Computed values

According to r²SCAN, hexagonal Zr$_3$NiIrPtAl$_3$ [P$\bar{6}$, hexagonal] has a Zr 4d partial density of states at the Fermi level per eV per Zr atom of 0.49, a Ni 3d partial density of states at the Fermi level per eV per Ni atom of 0.26, an Ir 5d partial density of states at the Fermi level per eV per Ir atom of 0.30, a Pt 5d partial density of states at the Fermi level per eV per Pt atom of 0.21 and an Al 3p partial density of states at the Fermi level per eV per Al atom of 0.27.
According to r2SCAN+U+rVV10, NaV3Cl8 [R-3m] has a V 3d partial density of states at the Fermi level per eV per V atom of 0.80 and a Cl 3p partial density of states at the Fermi level per eV per Cl atom of 0.060.
According to r²SCAN, tetragonal ScHf$_2$Ru$_3$ [P4/mmm, tetragonal] has a Sc 3d partial density of states at the Fermi level per eV per Sc atom of 0.27, a Hf 5d partial density of states at the Fermi level per eV per Hf atom of 0.21 and a Ru 4d partial density of states at the Fermi level per eV per Ru atom of 0.19.
According to r²SCAN, ScNi5Al2 [I4/mmm] has a Sc 3d partial density of states at the Fermi level per eV per Sc atom of 0.16, a Ni 3d partial density of states at the Fermi level per eV per Ni atom of 0.36 and an Al 3p partial density of states at the Fermi level per eV per Al atom of 0.20.
At the r²SCAN level, LaPdSi [P21/c] shows a La 5d partial density of states at the Fermi level per eV per La atom of 0.44, a La 4f partial density of states at the Fermi level per eV per La atom of 0.059, a Pd 4d partial density of states at the Fermi level per eV per Pd atom of 0.20 and a Si 3p partial density of states at the Fermi level per eV per Si atom of 0.38.
At the r²SCAN level, Ca3LaSn12 [P4/mmm] shows a Ca 3d partial density of states at the Fermi level per eV per Ca atom of 0.25, a La 5d partial density of states at the Fermi level per eV per La atom of 0.40, a La 4f partial density of states at the Fermi level per eV per La atom of 0.18, a Sn 5s partial density of states at the Fermi level per eV per Sn atom of 0.050 and a Sn 5p partial density of states at the Fermi level per eV per Sn atom of 0.34.
According to r2SCAN+rVV10, monoclinic ordered La$_3$SnTe$_{0.5}$Se$_{1.5}$ [C2/m, monoclinic] has a Se 4p partial density of states at the Fermi level per eV per Se atom of 0.050.
At the r²SCAN level, tetragonal Mg$_2$Sb [I4/mmm, tetragonal] shows a Sb 5s partial density of states at the Fermi level per eV per Sb atom of 0.019 and a Sb 5p partial density of states at the Fermi level per eV per Sb atom of 0.22.